DFT results

- monoclinic C17H18N2O (P2_1, No. 4): r²SCAN+rVV10 shifted to the HSE06 gap long-wavelength refractive index 1.74, clamped-ion dielectric permittivity ε(∞) 3.02, n at 589 nm 1.77, birefringence in the long-wavelength limit 0.145, Δn at 589 nm 0.161, Abbe no. 30
- triclinic NdPSe4 (P-1, No. 2): r²SCAN+rVV10 shifted to the HSE06 gap long-wavelength refractive index 2.53, clamped-ion dielectric permittivity ε(∞) 6.41, n at 589 nm 2.75, birefringence in the long-wavelength limit 0.177, Δn at 589 nm 0.225, E_onset (direct absorption, α = 1/μm) 2.48 eV
- rhombohedral NpEu6O12 (R-3, No. 148): r²SCAN shifted to the HSE06 gap long-wavelength refractive index 2.11, clamped-ion dielectric permittivity ε(∞) 4.45, n at 589 nm 2.20, birefringence in the long-wavelength limit 0.086, Δn at 589 nm 0.088, Abbe no. 14
- triclinic C10H8N2O7P2Sn3 (P-1, No. 2): r²SCAN+rVV10 shifted to the HSE06 gap long-wavelength refractive index 1.91, clamped-ion dielectric permittivity ε(∞) 3.66, n at 589 nm 1.99, birefringence in the long-wavelength limit 0.096, Δn at 589 nm 0.117, Abbe no. 13
- trigonal Cr2GaAgO8 (P-3, No. 147): r²SCAN shifted to the HSE06 gap long-wavelength refractive index 2.17, clamped-ion dielectric permittivity ε(∞) 4.72, n at 589 nm 2.30, birefringence in the long-wavelength limit 0.025, Δn at 589 nm 0.070, Abbe no. 11
- monoclinic HoDy2Rb3S6 (C2/m, No. 12): r²SCAN+rVV10 shifted to the HSE06 gap long-wavelength refractive index 2.15, clamped-ion dielectric permittivity ε(∞) 4.63, n at 589 nm 2.25, birefringence in the long-wavelength limit 0.085, Δn at 589 nm 0.107, Abbe no. 16
- rhombohedral U4Sr3N9 (R3, No. 146): r²SCAN shifted to the HSE06 gap long-wavelength refractive index 3.10, clamped-ion dielectric permittivity ε(∞) 9.61, n at 589 nm 3.14, birefringence in the long-wavelength limit 0.062, Δn at 589 nm 0.119, E_onset (direct absorption, α = 1/μm) 1.22 eV
- Sr4Bi2S (Cmce): r²SCAN shifted to the HSE06 gap with spin–orbit coupling long-wavelength refractive index 3.05, clamped-ion dielectric permittivity ε(∞) 9.32, n at 589 nm 3.33, birefringence in the long-wavelength limit 0.207, Δn at 589 nm 0.208, E_onset (direct absorption, α = 1/μm) 0.86 eV
- rhombohedral PdCu3Rb2F12 (R-3m, No. 166): r²SCAN shifted to the HSE06 gap long-wavelength refractive index 1.72, clamped-ion dielectric permittivity ε(∞) 2.97, n at 589 nm 1.84, birefringence in the long-wavelength limit 0.131, Δn at 589 nm 0.229, Abbe no. 6.1
- triclinic C12H14Cl4N4O2Pt (P-1, No. 2): r²SCAN shifted to the HSE06 gap with spin–orbit coupling long-wavelength refractive index 1.87, clamped-ion dielectric permittivity ε(∞) 3.51, n at 589 nm 1.98, birefringence in the long-wavelength limit 0.332, Δn at 589 nm 0.379, E_onset (direct absorption, α = 1/μm) 2.52 eV
- orthorhombic AgLi2SiF8 (Cmmm, No. 65): r²SCAN shifted to the HSE06 gap long-wavelength refractive index 1.58, clamped-ion dielectric permittivity ε(∞) 2.49, n at 589 nm 1.66, birefringence in the long-wavelength limit 0.345, Δn at 589 nm 0.527, E_onset (direct absorption, α = 1/μm) 3.08 eV
- trigonal Cr2LiRb3Br9 (P-3m1, No. 164): r²SCAN+U+rVV10 shifted to the HSE06 gap long-wavelength refractive index 2.91, clamped-ion dielectric permittivity ε(∞) 8.49, n at 589 nm 1.99, birefringence in the long-wavelength limit 1.562, Δn at 589 nm 1.177, E_onset (direct absorption, α = 1/μm) 0.47 eV